First-principles data

1. Au2Sn (space group I4/mmm): PBEsol ρ × λ parallel to the c axis 16.75 10⁻¹⁶ Ω m²
2. rhombohedral PtW₄ (space group R3̄m): r2SCAN ρ × λ parallel to the c axis 7.586 10⁻¹⁶ Ω m²
3. rhombohedral MgCu₅ (space group R32): PBEsol ρ × λ parallel to the c axis 8.026 10⁻¹⁶ Ω m²
4. L10 PdAg (space group P4/mmm), 1/1 superlattice: PBEsol ρ × λ parallel to the c axis 11.59 10⁻¹⁶ Ω m²